DFT results

At the spin-polarized r2SCAN+rVV10 on geometries relaxed without spin level, a (001)-oriented SrRuO3/P4mm-BaTiO3/SrRuO3 heterostructure with SrO-terminated electrodes under short-circuit boundary conditions (17-cation-layer film, TiO2 termination, biaxial epitaxial strain of -3%, SrRuO3 (cubic perovskite) strained to the film lattice, abrupt monodomain model) (remark: the same calculation in HSE06 missed its lab check; sensitive to spin; carriers spilled into the film in r2SCAN+rVV10, so barriers and fields reflect a pinned band edge, not the interface) shows an electron barrier (interface that the polarization points away from) of 1.21 eV, an electron barrier (interface that the polarization points toward) of -0.02 eV, a hole barrier (interface that the polarization points away from) of 1.09 eV and a hole barrier (interface that the polarization points toward) of 2.32 eV.